Simulation summary

- diamond cubic silicon, As interstitial defect (Asᵢ), charge +1, atom: As with 5 Si at 2.23 to 2.86 Å, part of the defect: HSE06 ΔSCF on r2SCAN geometries (remark: such values missed their lab check; one k-point can split like atoms by about 0.3 eV) ΔE_B(As 3d) relative to As_Si (q = +1) -1.13 eV
- near-interface Si vacancy in Si₄O₅N₂/Si(001), 3.3 Å into the Si from interface 2, at a site bonded to 4 Si, Fermi level at the VBM of Si, against Si: HISS (remark: one site in one model; probably a metastable form; not converged with the cell's size; not checked against measurements) E^f (q = -1) 5.02 eV
- free-standing slab model of the anatase (I41/amd) TiO₂ (001) surface containing 6 cation layers, 2×2 cell, with 2 × (O added as a peroxide) on each face per 57 Å² cell: r2SCAN+rVV10 (remark: not checked against measurements) mean nearest-neighbor cation–anion distance in cation layer 1 from the surface (two-face average) 1.904 angstrom, mean nearest-neighbor cation–anion distance in cation layer 2 from the surface (two-face average) 1.942 angstrom, mean nearest-neighbor cation–anion distance in cation layer 3 from the surface (two-face average) 1.945 angstrom
- reaction Ni(iPr-dad)* → Ni(CH3CH(CH2)NCHCHNCH(CH3)CH3)* + H* on Ni-terminated δ-Ni2Si(100) (axes b < a < c), iPr-dad: 1,4-diisopropyl-1,4-diazabutadiene: harmonic transition-state theory on optB88-vdW//rev-vdW-DF2 (remark: the same calculation in rev-vdW-DF2 missed its lab check on barriers) base-10 logarithm of the forward reaction rate constant in s⁻¹ at 200 °C 1.0, base-10 logarithm of the forward reaction rate constant in s⁻¹ at 300 °C 3.1, base-10 logarithm of the forward reaction rate constant in s⁻¹ at 400 °C 4.5, lg(k_rev/s⁻¹) at 300 °C, site-normalised, unit coverages 9.5
- AlCl adsorbate on the Al/Sc-terminated Al₃Sc(111) facet: r2SCAN+rVV10//rev-vdW-DF2 (remark: the same calculation in rev-vdW-DF2 missed its lab check on binding energies) harmonic free energy of adsorption at 10 Pa and 200 °C -1.35 eV, harmonic free energy of adsorption at 10 Pa and 300 °C -1.12 eV, harmonic free energy of adsorption at 10 Pa and 400 °C -0.89 eV
- organosilica glass (SiCOH) with Si:CH3 = 3:2 (model composition Si₂₇C₁₈O₄₅H₅₄), one NH3 molecule, at one cell's bottleneck, centred 1.89 Å from the nearest atom of the undisturbed glass, closest contact H to H 1.87 Å: rev-vdW-DF2 on r2SCAN+rVV10 geometries (remark: not checked against measurements; the glass is a bond-switching model; a lower path may be missing) energy barrier for permeation from the gas phase to the highest saddle point on the most favourable path through the glass 0.48 eV, bottleneck energy of the easiest diffusion path through the glass, relative to the most stable site 0.79 eV
- clean Ru(0001), reaction Hf(MeCp)2Me(OMe) → C14H19HfO* + H* (by C-H scission; Hf(MeCp)2Me(OMe) = methoxo(methyl)bis(methylcyclopentadienyl)hafnium) at a full inhibitor layer of trimethoxy(propyl)silane (bound by Si(nPr)(OMe)3 → SiC6H15O3* + ½ H2; 1.9 per nm²), 1.57 nm² cell, gas at 10 Pa: transition-state theory on optB88-vdW//r2SCAN+rVV10 (remark: not checked against measurements; a product has no bond to the surface, and might desorb; assumes that the H is carried off; with estimated vibrations) log₁₀ of the net reaction rate per surface site (s⁻¹) at 150 °C, side reactions ignored -18.4, log₁₀ of the net reaction rate per surface site (s⁻¹) at 250 °C, side reactions ignored -15.8, log₁₀ of the net reaction rate per surface site (s⁻¹) at 350 °C, side reactions ignored -13.9
- gas-phase dissociative electron attachment e⁻ + GaMe2(NH2) → GaMe(NH2)⁻ + CH3: PBE0-D3(BJ)//ωB97X-D3(BJ) (remark: not checked against measurements) thermochemical onset at 0 K 2.11 eV
- electron-induced dipolar dissociation of gaseous NHCl into H⁻ and NCl⁺: PBE0-D3(BJ)//ωB97X-D3(BJ) (remark: not checked against measurements) thermochemical onset at 0 K 13.64 eV
- monoclinic CuAl (C2/m, #12), Ni on the Cu site (Ni_Cu), the 4i Cu site whose nearest neighbor is Al at 2.49 Å, cell with β = 125°: RPBE (remark: not checked against measurements) formation energy above that of the most favorable Ni site, at the Cu-rich extreme where the formation energy of a native defect falls to zero 0.05 eV, formation energy above that of the most favorable Ni site, at the Al-rich extreme where the formation energy of a native defect falls to zero 0.05 eV, formation energy above that of the most favorable Ni site, for chemical potentials at the middle of their allowed range 0.05 eV
- transition state for the gas-phase ligand-exchange reaction RhCl(CO)₂ + SiH(CH₃)₃ → RhH(CO)₂ + SiCl(CH₃)₃, singlet path, step 2 of 2: ωB97X-D3(BJ) r_Si–Cl (bond formed during the reaction) 2.28 angstrom, Si-Cl MBO (bond formed on reaction) 0.66
- O/β-Si₃N₄(0001) (bare surface), coverage 0.67 per nm²: ωB97M-V//r2SCAN+rVV10 (remark: not checked against measurements; the surface is metastable, as it has a lower form; a bond of the surface opens) adsorption energy E_ads (negative = exothermic) -4.39 eV, binding energy relative to ½ O₂ (negative = more stable than ½ O₂) -1.72 eV
- bare W(110), ordered monolayer of the thiol C11H24OS (R-SH → RS* + ½ H2, R = 11-hydroxyundecyl), 4.72 molecules per nm², 1 per cell: rev-vdW-DF2 (remark: this kind of calculation missed its lab check; such changes were mostly too negative) work function shift relative to the uncoated surface -2.98 eV
- α-Al₂O₃(0001) bearing 15.3 bridging OH groups per nm², after uptake of 4.4 HF per nm², 1.37 nm² cell: r2SCAN+rVV10 (remark: a rebuilt layer, which a real surface needn't reach) ⟨q_Bader⟩, added F, CN_Al = 2 -0.91 e, average F–Al bond length of added F bonded to 2 Al 1.845 angstrom
- the gas-phase dissociative electron attachment e⁻ + GaMe3(NCMe) → GaMe2(NCMe)⁻ (as loosely held pieces) + CH3, NCMe: acetonitrile: r2SCAN-D4//ωB97X-D3(BJ) (remark: not checked against measurements) thermochemical onset at 0 K 2.10 eV
- (101) face of alpha-cristobalite SiO₂ carrying 4.9 hydroxyls per square nanometre as single silanols, C atom (in C6H18N3Si; bonded to 3 H and N; one of 6 alike) of the adsorbed product of the step O-H* + SiH(NMe2)3 → O-Si(NMe2)3* + H2, coverage 0.61 per nm²: PBEsol ΔSCF on r2SCAN+rVV10 geometries (remark: not checked against measurements; the product may have lower forms) C 1s binding energy shift with respect to C bound to 3 H and one N in gaseous tris(dimethylamino)silane 0.04 eV